First-principles data

At the r²SCAN level, neutral antisite Mo on the Nb sublattice in NbWMo2 in P4/mmm (cell size N_atoms = 32) shows a N(E) within ~0.4 eV of EF of 0.462 states/eV per atom.
At the r²SCAN level, a Li atom occupying a Nb lattice site in CuAu-type NbIr (on 1 of 16 sublattice sites) shows a N(E) within ~0.4 eV of EF of 0.784 states/eV per atom.
At the AM05 level, Cd substituting for Zn (next to 4 Au and 4 Zn) in ZrAuZn2 in F-43m (1 in 16) shows a N(E) within ~0.4 eV of EF of 0.348 states/eV per atom.
According to DFT-LDA, a Br atom occupying a Se lattice site (site 1 of 2) in Pd3NiSe6 in R3 (on 1 of 24 sublattice sites) (remark: doubtful) has a N(E) within ~0.4 eV of EF of 0.520 states/eV per atom.
At the HSE level, ScZr3Sn2 in P-4m2 shows a N(E) within ~0.4 eV of EF of 0.639 states/eV per atom.
At the r2SCAN-L level, Mo4AlGeC2 in P-6m2 shows a N(E) within ~0.4 eV of EF of 0.612 states/eV per atom.
At the r²SCAN level, ScZrIr2 in P4/mmm shows a N(E) within ~0.4 eV of EF of 0.559 states/eV per atom.
According to BLYP, a neutral vacant S site (next to 1 S and 1 V) in VSnS4 in P21/c (cell size N_atoms = 24) has a N(E) within ~0.4 eV of EF of 0.440 states/eV per atom, a spin polarisation near the Fermi level of 52.74 %, a M_tot per cell of 4.293 Bohr magnetons and a highest spin magnetic moment among all atomic sites of 1.362 Bohr magnetons.
According to DFT-LDA, a neutral vacant Te site (site 3 of 5) in ordered InSbSe0.5Te2.5 in Cm (cell size N_atoms = 30) has a N(E) within ~0.4 eV of EF of 0.216 states/eV per atom.
According to HSE, a neutral Mg-on-Y antisite (12-fold site) in MgYSn2 in I-42m (32-atom cell) has a N(E) within ~0.4 eV of EF of 0.230 states/eV per atom.
According to TM, an In atom occupying a Sn lattice site in CaIrSn in P31m (on 1 of 9 sublattice sites) has a N(E) within ~0.4 eV of EF of 0.500 states/eV per atom.
At the WC level, Sc6NbO12 in R-3 shows a N(E) within ~0.4 eV of EF of 0.581 states/eV per atom.
At the HSEsol level, a B atom occupying a C lattice site (site 2 of 3) in Ti3VAl2C2 in P-3m1 (with 8.33% boron) shows a N(E) within ~0.4 eV of EF of 0.304 states/eV per atom.
At the r2SCAN+SOC level, Hf2Zr2Ti3N7 in R3m shows a N(E) within ~0.4 eV of EF of 0.359 states/eV per atom.
According to r2SCAN+rVV10, neutral antisite vanadium on the Pd sublattice in V2Pd in P4/nmm (cell size N_atoms = 24) (remark: doubtful) has a N(E) within ~0.4 eV of EF of 0.878 states/eV per atom, a spin polarisation near the Fermi level of -0.85 %, a M_tot per cell of 2.262 Bohr magnetons and a highest spin magnetic moment among all atomic sites of 1.685 Bohr magnetons.
At the r2SCAN+SOC level, a Ca atom occupying a Pd lattice site in TaPd in P4/nmm (on 1 of 16 sublattice sites) shows a N(E) within ~0.4 eV of EF of 0.681 states/eV per atom.
According to HSE, a Be atom occupying an Al lattice site (site 2 of 2) in D022 VAl3 (on 1 of 27 sublattice sites) has a N(E) within ~0.4 eV of EF of 0.241 states/eV per atom.
According to r2SCAN+SOC, a W atom occupying a Ti lattice site in ordered Hf0.5Ti0.5CuGe2 in P4mm (on 1 of 4 sublattice sites) has a N(E) within ~0.4 eV of EF of 0.293 states/eV per atom.
At the HSE level, Pt2Cu5Ge in Pbam shows a N(E) within ~0.4 eV of EF of 0.244 states/eV per atom.
According to DFT-LDA, MgIrP in P31m has a N(E) within ~0.4 eV of EF of 0.276 states/eV per atom.
According to r²SCAN, CaAu2Ge2 in Fmmm has a N(E) within ~0.4 eV of EF of 0.292 states/eV per atom.
According to MVS, a neutral Ir-on-Fe antisite in Sc2Fe3Ir in R-3m (24-atom cell) has a N(E) within ~0.4 eV of EF of 0.488 states/eV per atom, a spin polarisation near the Fermi level of -21.17 %, a M_tot per cell of 25.88 Bohr magnetons and a highest spin magnetic moment among all atomic sites of 2.847 Bohr magnetons.
At the mBEEF level, a Sb atom occupying a Se lattice site (site 1 of 2) in VSe2 in P63/mmc (with 12.5% antimony) shows a N(E) within ~0.4 eV of EF of 0.372 states/eV per atom, a spin polarisation near the Fermi level of 67.25 %, a M_tot per cell of 4.752 Bohr magnetons and a highest spin magnetic moment among all atomic sites of 1.808 Bohr magnetons.
According to r2SCAN+rVV10, an Al atom occupying a Co lattice site in B2 CoSi (on 1 of 16 sublattice sites) has a N(E) within ~0.4 eV of EF of 0.530 states/eV per atom, a spin polarisation near the Fermi level of -55.37 %, a M_tot per cell of 10.94 Bohr magnetons and a highest spin magnetic moment among all atomic sites of 0.967 Bohr magnetons.